First-principles data

1. the reaction SiH4* → SiH3* + H* on Mo(321) precovered with 1.8 acac per nm², 1.67 nm² cell, acac: acetylacetonate: harmonic transition-state theory on RPBE//rev-vdW-DF2 (remark: an adsorbed state may be short-lived; it may split as it lands; the layer has a lower arrangement that the search missed) 200 °C forward rate constant, log10(k/s⁻¹) 12.7, 300 °C forward rate constant, log10(k/s⁻¹) 12.8, 400 °C forward rate constant, log10(k/s⁻¹) 12.8
2. amorphous In-Zn-O with In:Zn = 5:1, O atom (bonded to 3 In; to 4 In without the defect; 2.92 Å from the defect) at an O vacancy (charge +2; the missing O was bonded to 3 In; nearest metals In at 2.3 Å, In at 2.5 Å, In at 3.2 Å, In at 3.6 Å and In at 3.7 Å): r2SCAN (remark: such values missed their lab check; a learned potential made the glass; includes a lasting rearrangement of the glass) C_Q (e²qQ/h) of ¹⁷O 3.81 MHz, electric field gradient asymmetry parameter 0.89